First-principles data

We ran r²SCAN with HSE06 band edges on P_As in VRuAs in F-43m, #216 (in the growth that favours it most) and found that its E_form at the VBM (q = 0) is 0.58 eV.
We ran r²SCAN+rVV10 with HSE06 band edges on v_S in BS2 in P2_1/c, #14 (site 4e at 0.39 0.74 0.78, in the growth that favours it most) and found that its E_form at the VBM (q = 0) is 0.87 eV and its E_form at the VBM (q = -1) is 4.35 eV.
We ran r²SCAN with HSE06 band edges on Pb_Bi in monazite-type BiPO4 (in the growth that favours it most) (remark: further charges may be stable) and found that its defect formation energy with EF halfway between the VBM and CBM is -0.16 eV.
When the (010) face of ordered Mg0.25Zn0.75F2 in Cm, #8 (MgZn3F8 termination above MgZn3F8, from the bulk band edges) is calculated with DFT-HSE06, the ionization energy is 9.34 eV.
When the (001) face of ZnIn2SnP4 in I-42m, #121 (a half-occupied layer of ZnSn termination above 2 P, from the bulk band edges) is calculated with DFT-HSE06, the electron affinity is 3.84 eV.
We ran DFT-HSE06 on the (100) face of BaMoO4 in I4_1/amd, #141 (O termination above BaMoO2, from the bulk band edges) and found that its ionization energy is 8.44 eV.
We ran DFT-r2SCAN on the (010) surface of Mn4Al11 in P-1 (ending in Al over Al and, on the other side, ending in Mn over Al) and found that its average surface formation energy is 1.65 J m⁻² and its average isotropic surface stress (positive = tensile) is 0.6 N/m.
When Bi2O3 (P21/c) is measured, the cohesive energy is 3.61 eV per atom (heats of formation). When Bi2O3 (monoclinic, P21/c) is measured, the formation enthalpy is -1.19 eV/atom (298 K). When Bi2O3 (α (bismite), P21/c) is measured, the density is 9.371 g/cm³ (298 K, X-ray density). We ran DFT-r2SCAN on ε-Bi2O3 in Pccn and found that its convex hull distance ΔE_hull is 0.0 meV/atom, its E_coh per atom is 3.90 eV/atom, its mass per unit volume is 8.51 g/cc and its formation energy per atom including spin-orbit coupling is -1.117 eV/atom.
When interstitial Cu in alpha-AlF3 in R-3c (in the growth that favours it most) is calculated with r²SCAN with HSE06 band edges, the E_form at the VBM (q = +3) is -5.41 eV, the E_form at the VBM (q = +2) is -5.78 eV, the E_form at the VBM (q = +1) is -2.95 eV, the E_form at the VBM (q = 0) is 5.97 eV and the E_form at the VBM (q = -1) is 15.20 eV.
When the (10-1) face of Na4CoO4 in P-1, #2 (Na termination above NaO, from the bulk band edges) is calculated with DFT-HSE06, the electron affinity is 1.81 eV.
When the (10-11) face of Ba3V2O3S4 in P6_3, #173 (BaS termination above S) is calculated with DFT-r2SCAN, the workfunction is 3.61 eV.
We ran r²SCAN with HSE06 band edges on P on N's site in In2(CN2)3 in R-3c (remark: further charges may be stable) and found that its (+1/+4) thermodynamic transition level above the valence band edge is 0.80 eV, its (+1/+4) thermodynamic transition level below the conduction band edge is 2.56 eV, its (0/+1) thermodynamic transition level above the valence band edge is 1.02 eV and its donor ionization energy (0/+1) is 2.35 eV.
When a H_i-v_Zn pair in InGaZnO4 in P2/m, #10 (an ordered alloy) is calculated with DFT-HSE06, the pairing energy (isolated defects minus complex) for EF at midgap is 2.33 eV and the pairing energy (isolated defects minus complex) for EF at the CBM is 2.33 eV.
We ran DFT-HSE06 on Sb on Si's site next to interstitial H in zinc-blende SiGe in F-43m (an ordered alloy) (remark: Sb_Si–H_i can rearrange into a lower defect) and found that its pairing energy (isolated defects minus complex) for (Sb_Si–H_i)^+2 formed from Sb_Si^+1 + H_i^+1 is -0.41 eV.
We ran DFT-r2SCAN on the (100) face of Co5B16 in Pmma, #51 (2 B termination above B) and found that its workfunction is 5.81 eV.
When Sb_Se in antimonselite (Sb2Se3) (site 4c at 0.37 0.25 0.55) is calculated with DFT-HSE06, the (-1/+1) thermodynamic transition level above the valence band edge is 0.82 eV and the (-1/+1) thermodynamic transition level below the conduction band edge is 0.62 eV.